DFT results

HSE06 ΔSCF on r2SCAN+rVV10 geometries run on (101) face of alpha-cristobalite SiO₂ with 2.4 O-bound trimethylsilyl groups and 2.4 OH groups per square nanometre, O atom (in O2; bonded to O, and to Si of the surface) of reacted O2 (turned into CH3O2 (with CH3 from the slab, on Si)), adsorbate coverage of 0.61 per nm² (remark: its lab check passed, but had no case like this; one of several forms of this termination; other products may be lower; less sure, as electrons probably drifted into a level that the hole pulls down) finished: O 1s core-level binding energy (CLBE, from the surface's pre-adsorption vacuum level, aligned to one measured peak) = 538.03 eV, O 1s relative binding energy (substrate line set to zero) = 0.81 eV